Calculated properties

PET-MAD-S 1.6 (machine-learned potential) gives Ta3W2C5 in R-3m ((0001) in-plane biaxial strain of +3%, no out-of-plane cell relaxation) an elastic strain energy of 37.20 meV atom⁻¹ and an average in-plane stress (σxx + σyy)/2 (tensile > 0) of 17.68 GPa.

rigid-ion Morse (force field) gives Zr3GeO8 in I-42m ((001) in-plane biaxial strain of +1.6%, no out-of-plane cell relaxation) an elastic strain energy of 11.24 meV atom⁻¹ and an average in-plane stress (σxx + σyy)/2 (tensile > 0) of 9.769 GPa.

PET-MAD-S 1.6 (machine-learned potential) gives Mo2Pt3Pd in Pmm2 (+1% biaxial strain in the (001) plane) an elastic strain energy of 4.337 meV atom⁻¹ and an average in-plane stress (σxx + σyy)/2 (tensile > 0) of 4.530 GPa.

PBEsol predicts that HfZr2TiO8 in C222 (shear strain of +3% between the [010] and [100] directions) has an elastic strain energy of 0.925 meV atom⁻¹ and a stress in shear of 0.768 GPa.